{"compound": "amorphous Si18As12Te70", "method": "HSE06", "remark": "a learned potential made the glass", "theoretical electronic band gap ignoring tail states [eV]": 1.516}
{"compound": "amorphous Ge19Sb5Te66.9Se9.1", "method": "HSE06", "remark": "a learned potential made the glass", "theoretical electronic band gap ignoring tail states [eV]": 1.302}
{"compound": "amorphous As16Sb10Te48.8Se25.2", "method": "HSE06", "remark": "a learned potential made the glass", "theoretical electronic band gap ignoring tail states [eV]": 1.315}
{"compound": "amorphous Si20Te67.2Se12.8", "method": "HSE06", "remark": "a learned potential made the glass", "theoretical electronic band gap ignoring tail states [eV]": 1.638}